Simulation summary

We ran MS2 on the (11-20) surface of wurtzite GaP [P63mc] (5.8 Å film) and found that its CBM depth below vacuum is 4.53 eV. Experiment gives GaP (cubic, F-43m) an electron affinity of 4 eV.